Simulation summary

When CaS3 in Aea2, #41 is calculated with r²SCAN, the atomic volume is 22.4 Å^3/atom. We ran HSE06 on Co3Ge2Pt in P4mm, #99 (remark: doubtful) and found that its atomic volume is 13.7 Å^3/atom. When LuScS2F2 in Imma is calculated with PBE0+SOC, the shear sound speed (polycrystalline) is 2.833 km s⁻¹ and the elastic-constant Debye temperature TD is 386.8 K. When Ge2H6NaRb in Pm, #6 is calculated with PBEsol, the shear sound speed (polycrystalline) is 1.589 km s⁻¹ and the elastic-constant Debye temperature TD is 207.3 K. We ran HSE06 on B19 TiPd in Pmma and found that its lowest Γ-point phonon frequency excluding acoustic modes (imaginary reported as negative) is 81.85 cm^-1. We ran r²SCAN+SOC on Cl6InNa2Sc in R3, #146 and found that its CBM effective mass is 3.04 m0. We ran r²SCAN+rVV10 on BaSbP in Cmmm (at 4.5 GPa) (remark: doubtful) and found that its N(E) within ~0.2 eV of EF is 0.254 states/eV per atom. When AsIn6P3Sb2 in P3m1, #156 (-1.5% uniaxial deformation along [1-100]) is calculated with LDA, the strain-induced change in total energy is 1.229 meV atom⁻¹ and the axial stress under uniaxial loading (tensile positive) is -1.012 GPa. When La2Rb2SSe3 in P3m1, #156 is calculated with SevenNet-0+D3(BJ) (machine-learned potential) (remark: without LO-TO splitting), the highest-frequency Γ mode without LO–TO splitting is 222 cm^-1. We ran LDA on Cs2H4Mg in I4/mmm, #139 (-0.8% uniaxial deformation along [100]) and found that its strain-induced change in total energy is 0.174 meV atom⁻¹ and its axial stress under uniaxial loading (tensile positive) is -0.317 GPa. We ran MGGAC on F6Rb3Sb in R3, #146 (remark: doubtful) and found that its CBM effective mass is 2.07 m0. When Zr6GaZn in P-6m2 is calculated with PBEsol, the formation enthalpy is -0.23 eV/atom. When InLiS2 in R-3m, #166 is calculated with MACE-MPA-0 (machine-learned potential), the GH is 33.70 GPa, the VRH Young's modulus is 83.63 GPa, the c11 is 120.9 GPa, the c12 is 39.28 GPa, the c13 is 23.04 GPa and the c33 is 83.46 GPa. We ran MACE-MPA-0 (machine-learned potential) on AuNiZn4 in P4/mmm, #123 and found that its atomic volume is 14.2 Å^3/atom. When MgSe5Zn4 in I-4m2, #119 (keeping the MgZn4S5 lattice) is calculated with HSE06, the theoretical direct band gap is 3.272 eV. We ran r²SCAN on Cl5FNa2Sn in Cm, #8 and found that its mean shortest distance from F to any other atom is 2.032 Å and its mean shortest distance from Cl to any other atom is 2.442 Å.